{"formula": "anatase TiO2 supercell of 16 formula units with 1 Sb substituting for Ti and 1 N for O", "case": "cell relaxed to zero stress, most favorable configuration found, in space group Pm", "xc": "r²SCAN+rVV10", "remark": "not checked against measurements", "Sb effective coordination number": 6, "maximum displacement d_max of Sb from its ideal site [angstrom]": 0.03, "maximum displacement d_max of O from its ideal site [angstrom]": 0.07, "maximum displacement d_max of N from its ideal site [angstrom]": 0.05}